First-principles data

Formula & Symmetry & System & Theory & Remark & Result \\
\hline
KLiHgF6 & P312 & - & PET-MAD-S 1.6 (machine-learned potential) & - & ΔEf -2.0 eV/atom \\
In5ZnPd6 & C2/m & (010) surface, film 13.7 angstroms in thickness & GGA-PBEsol & doubtful: the k-mesh, or the interpolation on it, may be too coarse & density of states N(E) averaged over approximately EF ± 0.2 eV 0.405 states/eV per atom \\
RbCuTe3 & C2/c & - & r²SCAN & - & lattice constant a 8.014 Å; lattice constant b 10.70 Å; length of lattice vector c 7.916 Å; density ρ 5.350 g cm⁻³; avg. NN distance rNN 2.845 Å; lattice angle β of the conventional cell 103.4 deg \\
Nb3Ta5C4 & Cm & neutral Nb-site vacancy (site 1 of 3), 36 atoms per supercell, pure elements as reference & r²SCAN+D3(BJ)-ATM & - & E_form 5.1 eV \\
IrTi4Zr & C2/m & (010) surface, film 9.0 angstroms in thickness & HSE & - & calculated electronic band gap 0.0 eV \\
Ga3Co2 & P-3m1 & neutral Co self-interstitial, Ga-rich case, periodic cell with 30 atoms & HSE & doubtful: it includes the strain energy of another functional's geometry & E_form -0.9 eV \\
Sn2CuAg5 & Fmm2 & Zn replacing Ag (site 2 of 5), 1 of 20 replaced & r²SCAN & - & density of states N(E) averaged over approximately EF ± 0.4 eV 0.250 states/eV per atom \\
magnesium monoxide & Ibam & neutral H interstitial, Mg-rich case, periodic cell with 48 atoms & HSE & doubtful: it includes the strain energy of another functional's geometry & E_form 2.6 eV \\